PET-OMat-S (machine-learned potential) gives a germanium dopant on an aluminum site (Ge_Al) in ordered Ga0.75Al0.25P (#24) (substitution level 1/4) a substitutional energy of 1.45 eV.

SG4 predicts that the (1 1 0) surface plane of BiInRh (#216) (20.5 Å thick film) has a computed band gap of 0.00 eV.

r2SCAN+D3(BJ) gives a freestanding sheet of Sb2Te3 (#164) (1-layer) an electron affinity of 4.14 eV.

HSE06 gives the (0 0 1) surface plane of scheelite-type ReRbO4 (6.5 Å thick film) a computed E_g (direct) of 6.056 eV.

WC predicts that the (1 0 1) surface plane of Ru2SrGe2 (#139) (7.9 Å thick film) (remark: doubtful: it includes the strain energy of another functional's geometry) has a surface formation energy of 1.78 J/m².

PBEsol predicts that Sc2InSe (R-3m) has a N(E) within ~0.4 eV of E_F of 0.512 states/eV per atom.

r2SCAN+SOC gives BaIrIn2 (Cmcm) (remark: doubtful: it includes the strain energy of another functional's geometry) a ΔH_f of -0.49 eV atom⁻¹.

r2SCAN+D3(BJ)-ATM predicts that a copper dopant on a zinc site (Cu_Zn) (site 1 of 7) in ordered Mg0.125Zn0.875O (#160) (substitution level 1/21) has a computed largest E_g near the Fermi energy of 0.381 eV and a computed HOMO-LUMO gap of 0.381 eV.